formula	symmetry	system	theory	remark	result
Al2InAs2Sb	Imm2, #44	point defect Pb_{Al} (next to 4 As), 1 out of 10	HSE03	doubtful	total magnetization of the cell 1 μB
tin nitride	P31c, #159	neutral point defect V_{N} (site 4 of 4), 28-site supercell	HSE06 hybrid DFT	doubtful	total magnetization of the cell 0.000 μB; largest local magnetic moment (spin contribution) 0.000 μB
ordered Mg0.5Cd0.5S	P3m1, #156	point defect P_{S} (next to 1 Cd and 3 Mg), 1 out of 18	vdW-DF2	-	total magnetization of the cell 1 μB; largest local magnetic moment (spin contribution) 0.591 μB
Ge4SSe3	-	I substituting for S in a sheet, 1 in 4	HSE03	doubtful	total magnetization of the cell 1 μB
arsenic tritelluride	-	point defect S_{As} (3-fold site) in a sheet, x_S = 12.5%	optB86b-vdW	doubtful	total magnetization of the cell 0.319 μB; largest local magnetic moment (spin contribution) 0.070 μB
ordered Mg0.25Zn0.75S0.5Se0.5	P3m1, #156	neutral point defect V_{Mg}, 32-site supercell	GGA-PBE	doubtful	total magnetization of the cell 0.217 μB; largest local magnetic moment (spin contribution) 0.041 μB
MgMn3F8	Immm	neutral O interstitial, 24-atom cell	GGA-PBEsol	-	total magnetization of the cell 10 μB
ordered Ge1.5Si1.5N4	P-6, #174	point defect Sb_{Si}, 1 out of 6	GGA-PBEsol	doubtful	total magnetization of the cell 0.500 μB; largest local magnetic moment (spin contribution) 0.081 μB
AlCr4CuTe8	I-4m2, #119	point defect Sb_{Te} (next to 1 Al and 3 Cr), 1 out of 16	GGA-PBE	doubtful: the moment doesn't fit the electron count, so bands are partly filled on this k-mesh	total magnetization of the cell 23.34 μB; largest local magnetic moment (spin contribution) 2.971 μB
rutile GeO2	P42/mnm	neutral Ge vacancy, 24-atom cell	GGA-PBEsol	doubtful: the moment doesn't fit the electron count, so bands are partly filled on this k-mesh	total magnetization of the cell 3.796 μB; largest local magnetic moment (spin contribution) 0.573 μB
InBi3S3Se3	Cm, #8	point defect P_{Se} (next to 6 Bi), 1 out of 9	PBE+D3(BJ)	doubtful: the moment doesn't fit the electron count, so bands are partly filled on this k-mesh	total magnetization of the cell 0.552 μB; largest local magnetic moment (spin contribution) 0.056 μB
Ti2ZrBa3O9	Cmm2, #35	point defect N_{O} (next to 2 Ti), 1 out of 18	GGA-PBEsol	-	total magnetization of the cell 1 μB; largest local magnetic moment (spin contribution) 0.482 μB
trigonal Se	P3221	neutral H interstitial, 27-atom cell	PBE+D3(BJ)	doubtful	total magnetization of the cell 0.333 μB; largest local magnetic moment (spin contribution) 0.026 μB
ζ-niobium(V) oxide	-	point defect N_{O} (next to 3 Nb), 1 out of 20	WC	-	total magnetization of the cell 1 μB; largest local magnetic moment (spin contribution) 0.636 μB
ordered Na0.5Li0.5CrF4	Immm, #71	point defect Pb_{Cr}, 1 out of 6	WC	-	total magnetization of the cell 14 μB; largest local magnetic moment (spin contribution) 2.753 μB
beta-Ge3N4	P63/m	neutral N vacancy (site 1 of 2), 28-atom cell	DFT-LDA	doubtful	total magnetization of the cell 0.428 μB; largest local magnetic moment (spin contribution) 0.091 μB
Al10CuLiO16	P2/m, #10	point defect Zn_{Al} (site 4 of 5), 1 out of 10	GGA-PBEsol	-	total magnetization of the cell 1 μB; largest local magnetic moment (spin contribution) 0.614 μB
ordered Mg0.5Zn0.5O	P4/mmm, #123	neutral point defect F_{i}, 32-site supercell	GGA-PBEsol	-	total magnetization of the cell 1 μB; largest local magnetic moment (spin contribution) 0.554 μB
VTl3Se4	I-43m, #217	point defect P_{Se}, x_P = 6.25%	GGA-PBEsol	-	total magnetization of the cell 1 μB; largest local magnetic moment (spin contribution) 0.152 μB
TiCu3NaSe4	P-43m, #215	point defect Cd_{Na}, 1 out of 4	GGA-PBE	-	total magnetization of the cell 0.999 μB; largest local magnetic moment (spin contribution) 0.155 μB
B2 CoFe	Pm-3m	Zn substituting for Co, 1 in 16	GGA-PBEsol	-	total magnetization of the cell 69.09 μB; largest local magnetic moment (spin contribution) 2.673 μB
Al3PAs2	Cc, #9	neutral point defect V_{P}, 36-site supercell	GGA-PBEsol	doubtful: the moment doesn't fit the electron count, so bands are partly filled on this k-mesh	total magnetization of the cell 0.661 μB; largest local magnetic moment (spin contribution) 0.028 μB
yttrium orthoaluminate	R32, #155	point defect Ge_{Al}, 1 out of 8	GGA-PBEsol	-	total magnetization of the cell 1 μB; largest local magnetic moment (spin contribution) 0.185 μB
Ge5Si	P3m1, #156	point defect Ga_{Ge} (site 7 of 10), x_Ga = 2.5%	DFT-LDA	doubtful	total magnetization of the cell 0.000 μB; largest local magnetic moment (spin contribution) 0.000 μB